First-principles data

compound & space group & system & method & result \\
\hline
Rh5InAl4 & P4/mmm & - & LDA & density of states within about 0.2 eV of the Fermi energy 0.275 states/eV per atom \\
TaIr5 & Cmmm & -0.75% biaxial strain in the (001) plane & HSE06 & density of states within about 0.2 eV of the Fermi energy 0.384 states/eV per atom; total energy per atom referenced to zero strain 3.466 meV atom⁻¹; direction-averaged in-plane stress σ$_{ip}$ (positive for tension) -5.245 GPa \\
Fe$_2$Co$_3$Sn & P$\bar{3}$m1 & at the lattice parameters of Fe$_2$Co$_3$Ge & HSE06 & density of states within about 0.2 eV of the Fermi energy 0.108 states/eV per atom; spin polarization near E$_F$ 99.92 %; highest spin magnetic moment among all atomic sites 3.323 Bohr magnetons \\
GaB$_3$N$_3$As & R3m & at the lattice parameters of AlB$_3$N$_3$As & HISS+SOC & density of states within about 0.2 eV of the Fermi energy 0.039 states/eV per atom \\